r²SCAN gives Al substituting for Si at the coincidence interface of tetragonal MoSi2(110) with Ti(0001) (most stable site, one solute atom per 0.71 nm², matched at 4:9 surface cells, rotated by 0.1°, Ti strained by 2.8% and 2.5%) (remark: an idealized interface, with no sites tried inside the Ti; a lower structure may exist) a nearest Si neighbour distance from the Al solute of 2.61 Å, a nearest Mo neighbour distance from the Al solute of 2.61 Å, a q_Bader of the Al solute of 1.96 e and an aluminum solute atomic volume from Voronoi analysis of 13.6 Å3.